According to r²SCAN + T-matrix and Boltzmann transport, molybdenum substituting for silicon in zinc-blende SiC (q = +2, defect density 1×10²⁰ cm⁻³, without phonon-carrier scattering) (remark: this method missed its lab check on dopants that give free carriers; the defect's scattering is probably a little low) has a mean phonon-defect scattering rate (2 THz) of 0.68 ns⁻¹, a mean phonon-defect scattering rate (3 THz) of 4.9 ns⁻¹, a mean phonon-defect scattering rate (4 THz) of 31 ns⁻¹, a mean phonon-defect scattering rate (6 THz) of 350 ns⁻¹, a mean phonon-defect scattering rate (8 THz) of 110 ns⁻¹ and a mean phonon-defect scattering rate (12 THz) of 94 ns⁻¹.

According to PBEsol (partly with r²SCAN force constants) + T-matrix and Boltzmann transport, Zn on Ga's site in β-Ga2O3 in C2/m (tetrahedral Ga site, charge -1, no free-carrier scattering, 1e20 defects/cm³) (remark: the same calculation in r2SCAN missed its lab check on dopants that give free carriers; the defect's scattering is probably a little low) has a mean phonon-defect scattering rate (1.5 THz) of 0.48 ns⁻¹, a mean phonon-defect scattering rate (2 THz) of 2.1 ns⁻¹, a mean phonon-defect scattering rate (3 THz) of 10 ns⁻¹, a mean phonon-defect scattering rate (4 THz) of 22 ns⁻¹ and a mean phonon-defect scattering rate (6 THz) of 40 ns⁻¹.